## Ge(TeO3)2 (P21/c)
Boltzmann equation in r²SCAN results
wave-like tunneling fraction of the lattice thermal conductivity at room temperature from the Boltzmann transport equation with r2SCAN: 2.77 %
max-to-min anisotropy ratio of the phonon thermal conductivity at room temperature from r²SCAN BTE calculations: 2.48
minimum over directions of the r2SCAN lattice thermal conductivity (LTC) at room temperature: 4.57 W/m-K
r2SCAN BTE mode-averaged phonon linewidth normalized by frequency at room temperature: 1.30 %
average κL at room temperature (BTE, r2SCAN): 7.38 W/m-K

## Sr3Ge2O7 (I4/mmm)
r²SCAN+rVV10 results
volume per atom: 12.1 Å³/atom

## InZr4Te8 (P-3m1)
DFT (r2SCAN) results
density: 5.27 g/cm³
energy above the convex hull of competing phases: 22 meV atom⁻¹
cohesive energy per atom: 4.30 eV/atom
electronic DOS g(EF): 0.38 per eV per atom

## iron trialuminide (P42/mnm)
hybrid DFT (HSE06) results
maximum directional lattice thermal conductivity κ_lat at room temperature (BTE with HSE06 force constants): 11.05 W/m-K

## Sc3Ru2Au (P4/mmm)
DFT (r2SCAN) results
shear modulus of elasticity: 62 GPa
elastic modulus: 161 GPa

## Li2ZnSiTe4 (I-42m)
r²SCAN+rVV10 results
magnetic moment: 0.00 μB per atom

## ZnGaAsS (R3m), temperature: 300
Boltzmann equation in r²SCAN results
κl,avg at room temperature (r²SCAN): 19.97 W/m-K
lattice thermal conductivity along the least conductive direction at room temperature (BTE, r2SCAN): 19.87 W/m-K
max-to-min anisotropy ratio of the phonon thermal conductivity at room temperature from r²SCAN BTE calculations: 1.01
r2SCAN BTE mode-averaged phonon linewidth normalized by frequency at room temperature: 1.42 %
wave-like tunneling fraction of the lattice thermal conductivity at room temperature from the Boltzmann transport equation with r2SCAN: 0.53 %

## Nb3O (R-3c)
Meep, on r²SCAN results
dense-line contrast of the mask: 91.8 %
best focus (BF) difference between two pitches on the photomask: 13.0 nm

## Cu2HgGeTe4 (I-4)
DFT (r2SCAN) results
bulk modulus B: 51 GPa

## SiSeS (P21/c)
r²SCAN+rVV10 results
magnetic moment: 0.00 μB per atom

## Mg3Nb2O8 (C2/c), temperature: 300
Boltzmann equation in PET-OMat, on a structure that the potential relaxed and DFT didn't results
mean phonon thermal conductivity κph at room temperature from the Peierls-Boltzmann equation with a learned interatomic potential: 4.50 W/m-K
lattice thermal conductivity along the most conductive direction at room temperature from the Boltzmann transport equation with a machine-learned potential: 6.15 W/m-K
MLIP-BTE phonon thermal conductivity at room temperature, minimised over all directions: 3.64 W/m-K
anisotropy factor κ_lat(max)/κ_lat(min) at room temperature from the BTE with MLIP force constants: 1.69
directionally averaged lattice thermal conductivity κL of the isotopically pure crystal at room temperature from the phonon BTE with an ML potential: 4.52 W/m-K
average fractional linewidth Γ/ω at room temperature from the phonon BTE with an ML potential: 1.80 %

## CaTa2N4 (Ama2)
r²SCANh results
magnetic moment: 0.00 μB per atom

## Nd2Zn6Ge3 (P-62m)
DFT (r2SCAN) results
shear modulus of elasticity: 58 GPa
elastic modulus: 142 GPa

## CsCl-type RhBe
DFT (r2SCAN) results
Raman scattering efficiency of the strongest peak above 50 cm⁻¹: 0.0 10⁻⁹ per cm and steradian
total Raman efficiency S_tot for shifts above 50 cm⁻¹ without LO lines: 0.0 10⁻⁹ per cm and steradian
highest Γ-point phonon frequency without LO–TO splitting: 427 cm-1

## Mg3In2S6 (R3)
DFT (r2SCAN) results
bulk modulus B: 37 GPa

## AgZn2InTe4 (I-4)
hybrid DFT (HSE06) results
formation energy from the elements: -0.51 eV/atom